Simulation summary

Crystal	System	Functional	Remark	Energy of the heaped or upright form less the flat-lying form [eV]
Fe_6 cluster on β-Si3N4(10-10) with 4.5 NH2 and 4.5 NH groups per nm²	unreacted with the surface	PBEsol	the same calculation in r2SCAN+rVV10 missed its lab check; the flat form isn't level	-3.05
Ir_3 cluster on α-cristobalite SiO2(101) (2.4 OSiMe3/nm², 2.4 OH/nm²)	unreacted with the surface	r²SCAN+rVV10	this method missed its lab check; may include a change of the surface itself; an atom lies within the surface; rests on an intact structure that is metastable against reacting with the surface; the flat form isn't level	0.34